Computed values

* rhombohedral HfZr<sub>2</sub>Se<sub>6</sub> in R-3, #148, 2D sheet, 4 layers: PBE+D3(BJ) CBM depth below vacuum 5.23 eV
* ScBi<sub>2</sub>SbTe<sub>6</sub>, 2D sheet: r2SCAN+rVV10 (remark: doubtful) CBM depth below vacuum 3.97 eV
* theta-Al<sub>2</sub>O<sub>3</sub>, (001) slab, 22.0 Å film: HSE06@PBE CBM depth below vacuum 3.29 eV; vs lab value: Al2O3 (phase not stated): electron affinity = 1.35 eV
* Ga<sub>4</sub>Te<sub>3</sub>Se, 2D sheet: DFT (PBEsol) (remark: doubtful) CBM depth below vacuum 4.11 eV
* phase III KNO<sub>3</sub>, (11-20) slab, 8.3 Å film: DFT (PBE) CBM depth below vacuum 3.02 eV
* PbCaB₄C₄ (100) surface in I422, no. 97, film 10.8 angstroms in thickness: DFT (PBE) CBM depth below vacuum 4.05 eV
* beta-Si3N4 in P63/m, (0001) surface, 4.4 Å film: revPBE+D3 CBM depth below vacuum 4.65 eV; vs lab value: Si3N4 (amorphous): electron affinity = 2.1 eV
* rhombohedral Na<sub>2</sub>H<sub>6</sub>SnO<sub>6</sub> in R-3, #148, 2D sheet, 1 layer: PBE+D3(BJ) CBM depth below vacuum 2.07 eV
* LiI in Fm-3m, (110) surface, 10.5 Å film: RPBE CBM depth below vacuum 2.04 eV; vs lab value: LiI (Fm-3m): electron affinity = 1.4 eV
* tetragonal GaPSe<sub>4</sub> in I-4, #82, (100) slab, 9.0 Å film: HSE06@PBE CBM depth below vacuum 4.34 eV
* low-cristobalite GaPO<sub>4</sub>, (110) slab, 14.5 Å film: HSE06@PBE CBM depth below vacuum 3.63 eV
* anatase-type ZrO<sub>2</sub> in I4<sub>1</sub>/amd, #141, (001) slab, 8.0 Å film: HSE06@PBE CBM depth below vacuum 1.88 eV; vs lab value: ZrO2 (phase not stated): electron affinity = 2.07 eV
* orthorhombic HfZrO<sub>4</sub> in Pmmn, #59, (100) slab, 3.6 Å film: PBE0@PBE CBM depth below vacuum 1.41 eV
* Mo<sub>3</sub>S<sub>4</sub>Se<sub>2</sub>, 2D sheet: r2SCAN+D3(BJ)-ATM (remark: doubtful) CBM depth below vacuum 4.50 eV
* Sn<sub>3</sub>GeC<sub>4</sub>, 2D sheet: DFT (PBEsol) CBM depth below vacuum 3.33 eV
* SnGeSi4 in Imm2, (100) surface, 6.0 Å film, hydrogen-capped: DFT (PBE) CBM depth below vacuum 3.47 eV
* orthorhombic CdHgZnTe<sub>3</sub> in Imm2, #44, (100) slab, 6.7 Å film: HSE06@PBE CBM depth below vacuum 3.66 eV
* GeSi2 in P3m1, (11-20) surface, 7.8 Å film, hydrogen-capped: HSE03 CBM depth below vacuum 3.29 eV
* WS<sub>2</sub>, V<sub>S</sub><sup>0</sup> defect in a sheet, 36-atom cell: DFT (PBEsol) CBM depth below vacuum 4.37 eV
* orthorhombic TiO<sub>2</sub> in Pnma, #62, (010) slab, 5.6 Å film: DFT (PBEsol) CBM depth below vacuum 4.35 eV; vs lab value: TiO2 (rutile, P42/mnm): electron affinity = 4 eV
* trigonal Al<sub>3</sub>As<sub>2</sub>Sb in P3m1, #156, (11-20) slab, 8.3 Å film: HSE06 hybrid DFT CBM depth below vacuum 3.95 eV
* 3R-MoS<sub>2</sub>, 2D sheet, 1 layer: DFT-LDA CBM depth below vacuum 4.51 eV; vs lab value: MoS2 (P63/mmc): electron affinity = 4 eV
* rhombohedral In<sub>2</sub>TeSe in R3m, #160, 2D sheet, 1 layer: PBE+D3(BJ) (remark: doubtful) CBM depth below vacuum 4.42 eV
* 3C-AlN, (110) slab, 12.4 Å film: LAK CBM depth below vacuum 2.60 eV; vs lab value: AlN (P63mc): electron affinity = 1.9 eV
* trigonal Mg<sub>3</sub>ZnO<sub>4</sub> in P3m1, #156, (11-20) slab, 4.9 Å film: r2SCAN+D4 CBM depth below vacuum 2.82 eV
* trigonal GaAlPSb in P3m1, #156, (11-20) slab, 4.1 Å film: HSE06 hybrid DFT CBM depth below vacuum 3.62 eV
* InScO3 in C2/m, (100) surface, 23.0 Å film: DFT (PBEsol) CBM depth below vacuum 4.11 eV
* trigonal In<sub>2</sub>GaAs<sub>2</sub>Sb in P3m1, #156, (11-20) slab, 8.6 Å film: DFT (PBEsol) CBM depth below vacuum 3.97 eV
* trigonal HgZnSeTe in P3m1, #156, (11-20) slab, 8.5 Å film: r2SCAN+D4 CBM depth below vacuum 3.96 eV
* zinc blende SiGe, (110) slab, 9.9 Å film, hydrogen-capped: HSE06@PBE CBM depth below vacuum 3.16 eV
* rutile SnO<sub>2</sub> in P4<sub>2</sub>/mnm, #136, (001) slab, 9.6 Å film: PBE+D3 CBM depth below vacuum 6.15 eV; vs lab value: SnO2 (P42/mnm): electron affinity = 4.3 eV
* monoclinic InGaSe<sub>2</sub> in Cm, #8, 2D sheet, 1 layer: PBE+D3(BJ) (remark: doubtful) CBM depth below vacuum 4.22 eV